Simulation summary

Formula  Space group  Case  Method  Remark  Result
(100) tetragonal CeFeCoP2 surface  I-4m2  7.5 Å thick film  DFT (PBE)  doubtful  work function Φ 4.04 eV
InGaSeTe  -  neutral V_Te in a sheet, supercell size: 36 atoms  HSE06@PBE  -  computed largest eigenvalue gap in the neighborhood of the Fermi level 1.737 eV; computed energy of the lowest unoccupied state relative to the highest occupied state 1.737 eV
PbCa2F6  P-3m1  -  DFT (PBEsol)  -  computed band gap Eg 4.67 eV
WMo3  R-3m  neutral Mo vacancy, 32-atom cell, W-rich  DFT (r2SCAN)  doubtful: it includes the strain energy of another functional's geometry  defect formation energy 3.02 eV